[HSE06 on r2SCAN geometries] a-In–Ga–Zn–O with cation ratio In:Ga:Zn = 2:3:1, O atom (bonded to 1 In and 2 Ga; 3.59 Å from the defect) at an O vacancy with one H 2.1 Å away (charge -1; as H on metal; the missing O was bonded to 1 In and 2 Ga; the metals nearest to the vacant site are Ga at 1.6 Å, Ga at 1.6 Å, In at 2.3 Å, Ga at 3.5 Å and Ga at 3.8 Å) (remark: such values missed their lab check; a learned potential made the glass; metals trap two of the electrons, and in HSE06 such forms are almost never as stable as charge +1): ¹⁷O quadrupolar coupling constant C_Q = 5.02 MHz
[HSE06 on r2SCAN geometries] a-In–Ga–Zn–O with cation ratio In:Ga:Zn = 3:1:1, O atom (bonded to 2 In and 2 Ga; to 2 In and 1 Ga without the defect; 3.65 Å from the defect) at an O vacancy (charge +2; the missing O was bonded to 2 In and 1 Ga; nearest metals Ga at 1.7 Å, In at 2.1 Å, In at 2.3 Å, In at 3.2 Å and Ga at 3.3 Å) (remark: such values missed their lab check; a learned potential made the glass): ¹⁷O quadrupolar coupling constant C_Q = 4.50 MHz
[HSE06 on r2SCAN geometries] amorphous-phase Ga2O3, O atom (bonded to 4 Ga; 2.61 Å from the defect) at an O vacancy holding one H (charge -1; as H on metal; the missing O was bonded to 3 Ga; nearest metals Ga at 1.4 Å, Ga at 1.5 Å, Ga at 2.6 Å, Ga at 2.8 Å and Ga at 3.4 Å) (remark: such values missed their lab check; a learned potential made the glass; the structure isn't a minimum in HSE06; metals trap two of the electrons): ¹⁷O quadrupolar coupling constant C_Q = 3.04 MHz
[HSE06 on r2SCAN geometries] a-In–Ga–Zn–O with cation ratio In:Ga:Zn = 1:3:2, O atom (bonded to 2 In and 1 Ga; 3.99 Å from the defect) at interstitial H (charge -1; as H on metal; nearest metals In at 1.9 Å, Ga at 1.9 Å, Zn at 2.0 Å, Ga at 3.1 Å and Ga at 3.3 Å) (remark: such values missed their lab check; a learned potential made the glass; usually not the lowest form at this charge): ¹⁷O quadrupolar coupling constant C_Q = 6.11 MHz
[LAK on r2SCAN geometries] a-In–Ga–Zn–O with cation ratio In:Ga:Zn = 1:1:2, O atom (bonded to 4 Zn; 3.10 Å from the defect) at an O vacancy holding two H (charge 0; as two H on metals; the missing O was bonded to 1 In, 1 Ga and 2 Zn; nearest metals In at 2.1 Å, Zn at 2.1 Å, Zn at 2.1 Å, Ga at 2.5 Å and Zn at 3.4 Å) (remark: such values missed their lab check; a learned potential made the glass): ¹⁷O quadrupolar coupling constant C_Q = -0.99 MHz
[r2SCAN meta-GGA] indium zinc oxide (amorphous, 1 In per 1 Zn), O atom (bonded to 3 In and 1 Zn; 2.71 Å from the defect) at an O vacancy with one H 4.2 Å away (charge +1; as H on metal; the missing O was bonded to 3 In and 1 Zn; the metals nearest to the vacant site are In at 2.0 Å, In at 2.3 Å, In at 2.5 Å, Zn at 2.6 Å and Zn at 2.6 Å) (remark: such values missed their lab check; a learned potential made the glass): ¹⁷O quadrupolar coupling constant C_Q = 3.20 MHz, asymmetry ηQ of the quadrupole coupling tensor = 0.74
[LAK on r2SCAN geometries] indium zinc oxide (amorphous, 1 In per 2 Zn), O atom (bonded to 2 In and 2 Zn; to 2 In and 1 Zn without the defect; 3.38 Å from the defect) at interstitial H (charge -1; as a hydroxyl; nearest metals Zn at 2.5 Å, Zn at 2.6 Å, Zn at 2.7 Å, Zn at 2.8 Å and Zn at 2.9 Å) (remark: such values missed their lab check; a learned potential made the glass; it may ionize in a larger cell; metals trap two of the electrons, and in HSE06 such forms are almost never as stable as charge +1; includes a lasting rearrangement of the glass): ¹⁷O quadrupolar coupling constant C_Q = 1.91 MHz
[HSE06 on r2SCAN geometries] amorphous Ga-Zn oxide (Ga:Zn = 1:1), O atom (bonded to 1 Ga and 2 Zn; 3.65 Å from the defect) at interstitial H (charge +1; as a hydroxyl; nearest metals Zn at 2.3 Å, Ga at 2.6 Å, Ga at 2.6 Å, Zn at 2.6 Å and Zn at 2.7 Å) (remark: such values missed their lab check; a learned potential made the glass): ¹⁷O quadrupolar coupling constant C_Q = 4.97 MHz
[HSE06 on r2SCAN geometries] indium gallium oxide (amorphous, 1 In per 2 Ga), O atom (bonded to 2 In and 1 Ga; 3.66 Å from the defect) at an O vacancy with one H 3.6 Å away (charge -1; as H on metal; the missing O was bonded to 1 In and 2 Ga; the metals nearest to the vacant site are In at 1.5 Å, Ga at 1.7 Å, In at 2.5 Å, Ga at 3.0 Å and Ga at 3.3 Å) (remark: such values missed their lab check; a learned potential made the glass; metals trap two of the electrons, and in HSE06 such forms are almost never as stable as charge +1): ¹⁷O quadrupolar coupling constant C_Q = 5.21 MHz
[HSE06 on r2SCAN geometries] a-In–Ga–Zn–O with cation ratio In:Ga:Zn = 2:1:2, O atom (bonded to 1 In and 3 Zn; 2.31 Å from the defect) at an O vacancy (charge 0; the missing O was bonded to 1 Ga and 3 Zn; nearest metals Zn at 1.2 Å, Ga at 1.9 Å, Zn at 2.3 Å, Zn at 2.6 Å and Zn at 3.6 Å) (remark: such values missed their lab check; a learned potential made the glass): ¹⁷O quadrupolar coupling constant C_Q = 2.46 MHz
[LAK on r2SCAN geometries] a-In–Ga–Zn–O with cation ratio In:Ga:Zn = 10:1:1, O atom (bonded to 1 In, 1 Ga and 1 Zn; 2.99 Å from the defect) at interstitial H (charge -1; as H on metal; nearest metals In at 1.7 Å, Zn at 2.2 Å, Ga at 3.0 Å, In at 3.1 Å and In at 3.5 Å) (remark: such values missed their lab check; a learned potential made the glass; usually not the lowest form at this charge; includes a lasting rearrangement of the glass; the sign means little, as η is near 1): ¹⁷O quadrupolar coupling constant C_Q = 4.29 MHz
[HSE06 on r2SCAN geometries] indium zinc oxide (amorphous, 2 In per 1 Zn), O atom (bonded to 4 Zn; 3.65 Å from the defect) at interstitial H (charge +1; as a hydroxyl; nearest metals Zn at 2.4 Å, Zn at 2.5 Å, Zn at 2.5 Å, In at 2.8 Å and Zn at 2.9 Å) (remark: such values missed their lab check; a learned potential made the glass): ¹⁷O quadrupolar coupling constant C_Q = 2.14 MHz
[HSE06 on r2SCAN geometries] gallium zinc oxide (amorphous, 1 Ga per 2 Zn), O atom (bonded to 2 Ga and 1 Zn at 1.81 to 2.01 Å), defect-free, melt-quenched sample 3 (remark: such values missed their lab check; a learned potential made the glass; the sign means little, as η is near 1): ¹⁷O quadrupolar coupling constant C_Q = 5.85 MHz
[LAK on r2SCAN geometries] indium gallium oxide (amorphous, 3 In per 1 Ga), O atom (bonded to 2 In and 1 Ga; 2.83 Å from the defect) at interstitial H (charge +1; as a hydroxyl; nearest metals In at 2.7 Å, In at 2.7 Å, In at 2.8 Å, Ga at 3.1 Å and In at 3.5 Å) (remark: such values missed their lab check; a learned potential made the glass): ¹⁷O quadrupolar coupling constant C_Q = 3.71 MHz
[HSE06 on r2SCAN geometries] gallium zinc oxide (amorphous, 2 Ga per 1 Zn), O atom (bonded to 1 Ga and 2 Zn; to 1 Ga and 3 Zn without the defect; 3.00 Å from the defect) at an O vacancy with one H 2.5 Å away (charge -1; as H on metal; the missing O was bonded to 2 Ga and 2 Zn; the metals nearest to the vacant site are Zn at 1.6 Å, Ga at 2.1 Å, Ga at 2.2 Å, Zn at 2.4 Å and Ga at 3.6 Å) (remark: such values missed their lab check; a learned potential made the glass; metals trap two of the electrons): ¹⁷O quadrupolar coupling constant C_Q = 4.45 MHz
[HSE06 on r2SCAN geometries] amorphous In-Zn oxide (In:Zn = 1:5), O atom (bonded to 2 In and 2 Zn; 2.68 Å from the defect) at an O vacancy holding two H (charge 0; as two H on metals; the missing O was bonded to 2 In and 2 Zn; nearest metals Zn at 1.9 Å, In at 2.2 Å, In at 2.5 Å, Zn at 2.7 Å and Zn at 3.6 Å) (remark: such values missed their lab check; a learned potential made the glass): ¹⁷O quadrupolar coupling constant C_Q = 3.43 MHz
[LAK on r2SCAN geometries] indium zinc oxide (amorphous, 1 In per 3 Zn), O atom (bonded to 4 Zn; 3.46 Å from the defect) at interstitial H (charge -1; as a hydroxyl; nearest metals In at 2.5 Å, Zn at 2.5 Å, Zn at 2.6 Å, Zn at 2.6 Å and Zn at 2.7 Å) (remark: such values missed their lab check; a learned potential made the glass; it may ionize in a larger cell; metals trap two of the electrons, and in HSE06 such forms are almost never as stable as charge +1; includes a lasting rearrangement of the glass): ¹⁷O quadrupolar coupling constant C_Q = -1.66 MHz
[HSE06 on r2SCAN geometries] amorphous In-Ga-Zn oxide (In:Ga:Zn = 2:1:1), O atom (bonded to 2 Ga and 2 Zn at 1.87 to 2.31 Å), defect-free, quenched sample 8 (remark: such values missed their lab check; a learned potential made the glass): ¹⁷O quadrupolar coupling constant C_Q = -3.16 MHz
[LAK on r2SCAN geometries] a-In–Ga–Zn–O with cation ratio In:Ga:Zn = 5:1:6, O atom (bonded to 1 In and 3 Zn; 2.93 Å from the defect) at interstitial H (charge -1; as a hydroxyl; nearest metals Zn at 2.6 Å, In at 2.7 Å, Ga at 2.8 Å, In at 2.9 Å and In at 2.9 Å) (remark: such values missed their lab check; a learned potential made the glass; it may ionize in a larger cell; metals trap two of the electrons, and in HSE06 such forms are almost never as stable as charge +1): ¹⁷O quadrupolar coupling constant C_Q = 1.27 MHz
[LAK on r2SCAN geometries] indium gallium oxide (amorphous, 1 In per 5 Ga), O atom (bonded to 1 In and 2 Ga; 2.58 Å from the defect) at an O vacancy (charge 0; the missing O was bonded to 2 In and 2 Ga; nearest metals Ga at 1.0 Å, Ga at 2.2 Å, In at 2.2 Å, In at 2.8 Å and Ga at 3.2 Å) (remark: such values missed their lab check; a learned potential made the glass): ¹⁷O quadrupolar coupling constant C_Q = 5.66 MHz
[r2SCAN meta-GGA] gallium zinc oxide (amorphous, 5 Ga per 1 Zn), O atom (bonded to 3 Ga at 1.83 to 2.05 Å), defect-free, melt-quenched sample 6 (remark: such values missed their lab check; a learned potential made the glass): ¹⁷O quadrupolar coupling constant C_Q = 5.82 MHz, asymmetry ηQ of the quadrupole coupling tensor = 0.61
[HSE06 on r2SCAN geometries] amorphous In-Ga oxide (In:Ga = 2:1), O atom (bonded to 3 In; 3.80 Å from the defect) at two interstitial H from a split H2 (charge 0; as one H on metal and a hydroxyl; the metals nearest to either H are In at 1.7 Å, Ga at 2.5 Å, In at 2.7 Å, In at 2.8 Å and In at 3.0 Å) (remark: such values missed their lab check; a learned potential made the glass): ¹⁷O quadrupolar coupling constant C_Q = 2.84 MHz
[HSE06 on r2SCAN geometries] indium zinc oxide (amorphous, 5 In per 1 Zn), O atom (bonded to 4 In at 2.10 to 2.39 Å), defect-free, melt-quenched sample 3 (remark: such values missed their lab check; a learned potential made the glass; the sign means little, as η is near 1): ¹⁷O quadrupolar coupling constant C_Q = -1.52 MHz
[HSE06 on r2SCAN geometries] amorphous In-Ga-Zn oxide (In:Ga:Zn = 3:2:1), O atom (bonded to 1 In, 1 Ga and 2 Zn; 3.88 Å from the defect) at interstitial H (charge -1; as H on metal; nearest metals In at 1.9 Å, In at 2.2 Å, In at 2.7 Å, In at 2.8 Å and Ga at 2.9 Å) (remark: such values missed their lab check; a learned potential made the glass; usually not the lowest form at this charge): ¹⁷O quadrupolar coupling constant C_Q = 2.75 MHz
[HSE06 on r2SCAN geometries] gallium zinc oxide (amorphous, 1 Ga per 5 Zn), O atom (bonded to 1 Ga and 2 Zn at 1.82 to 1.97 Å) (the higher in coupling of 2 such), defect-free, melt-quenched sample 4 (remark: such values missed their lab check; a learned potential made the glass): ¹⁷O quadrupolar coupling constant C_Q = 5.88 MHz
[r2SCAN meta-GGA] a-In–Ga–Zn–O with cation ratio In:Ga:Zn = 5:1:3, O atom (bonded to 2 In and 1 Ga; 3.21 Å from the defect) at an O vacancy (charge 0; the missing O was bonded to 2 In, 1 Ga and 1 Zn; nearest metals In at 1.7 Å, In at 1.9 Å, Zn at 2.6 Å, Ga at 3.2 Å and Ga at 3.3 Å) (remark: such values missed their lab check; a learned potential made the glass): ¹⁷O quadrupolar coupling constant C_Q = -3.27 MHz, asymmetry ηQ of the quadrupole coupling tensor = 0.47
[LAK on r2SCAN geometries] amorphous In-Ga-Zn oxide (In:Ga:Zn = 1:4:1), O atom (bonded to 1 In, 1 Ga and 2 Zn; 2.96 Å from the defect) at an O vacancy holding two H (charge 0; as two H on metals; the missing O was bonded to 3 Ga; nearest metals Ga at 2.1 Å, Ga at 2.3 Å, Ga at 2.9 Å, Zn at 3.0 Å and Ga at 3.2 Å) (remark: such values missed their lab check; a learned potential made the glass; includes a lasting rearrangement of the glass; the sign means little, as η is near 1): ¹⁷O quadrupolar coupling constant C_Q = 2.49 MHz
[r2SCAN meta-GGA] a-InGaZnO4 at a low density of 5.24 g/cm³, O atom (bonded to 1 In and 2 Ga; 2.52 Å from the defect) at an O vacancy with one H 2.1 Å away (charge -1; as H on metal; the missing O was bonded to 2 Ga and 1 Zn; the metals nearest to the vacant site are Ga at 1.4 Å, Ga at 1.4 Å, Zn at 1.9 Å, Ga at 3.8 Å and In at 3.8 Å) (remark: such values missed their lab check; a learned potential made the glass; metals trap two of the electrons, and in HSE06 such forms are almost never as stable as charge +1): ¹⁷O quadrupolar coupling constant C_Q = 4.93 MHz, asymmetry ηQ of the quadrupole coupling tensor = 0.38
[HSE06 on r2SCAN geometries] amorphous In-Ga-Zn oxide (In:Ga:Zn = 1:2:1), O atom (bonded to 3 Ga at 1.80 to 1.97 Å), defect-free, quenched sample 8 (remark: such values missed their lab check; a learned potential made the glass): ¹⁷O quadrupolar coupling constant C_Q = 5.91 MHz
[r2SCAN meta-GGA] amorphous In-Ga-Zn oxide (In:Ga:Zn = 4:1:1), O atom (bonded to 2 Ga and 2 Zn at 1.83 to 2.41 Å), defect-free, quenched sample 5 (remark: such values missed their lab check; a learned potential made the glass): ¹⁷O quadrupolar coupling constant C_Q = -3.96 MHz, asymmetry ηQ of the quadrupole coupling tensor = 0.69
[LAK on r2SCAN geometries] a-In–Ga–Zn–O with cation ratio In:Ga:Zn = 3:1:2, O atom (bonded to 3 In and 1 Ga; 2.42 Å from the defect) at interstitial H (charge -1; as H on metal; nearest metals Ga at 1.7 Å, In at 1.9 Å, In at 2.3 Å, Zn at 3.2 Å and Ga at 3.5 Å) (remark: such values missed their lab check; a learned potential made the glass; usually not the lowest form at this charge): ¹⁷O quadrupolar coupling constant C_Q = -1.45 MHz
[r2SCAN meta-GGA] a-In–Ga–Zn–O with cation ratio In:Ga:Zn = 2:1:3, O atom (bonded to 1 In and 2 Zn; 2.98 Å from the defect) at an O vacancy holding one H (charge -1; as H on metal; the missing O was bonded to 1 In and 3 Zn; nearest metals Zn at 2.0 Å, Zn at 2.2 Å, In at 2.2 Å, Zn at 2.4 Å and Zn at 3.2 Å) (remark: such values missed their lab check; a learned potential made the glass; it may ionize in a larger cell; metals trap two of the electrons, and in HSE06 such forms are almost never as stable as charge +1; the sign means little, as η is near 1): ¹⁷O quadrupolar coupling constant C_Q = -3.54 MHz, asymmetry ηQ of the quadrupole coupling tensor = 0.96